{"formula": "chalcopyrite CuGaSe2(110) surface", "case": "4.0 Å film", "xc": "LDA", "E_vac − E_CBM [eV]": 3.84, "measured": "CuGaSe2 (I-42d): electron affinity 4 eV"}
{"formula": "InAl2As2Sb", "sg": "Imm2", "case": "(100) surface, 6.3 Å film", "xc": "PBEsol", "E_vac − E_CBM [eV]": 4.86}
{"formula": "HgSiN2(11-20) surface", "sg": "P3m1", "case": "9.4 Å film", "xc": "PBE", "remark": "doubtful: the cells may differ in a second way, such as a distortion that only some of them made, so their differences needn't come from the stated change", "E_vac − E_CBM [eV]": 4.55}
{"formula": "SnGeS2Se2", "sg": "Pm", "case": "freestanding sheet, 1 layer", "xc": "vdW-DF-C09", "remark": "doubtful", "E_vac − E_CBM [eV]": 5.49}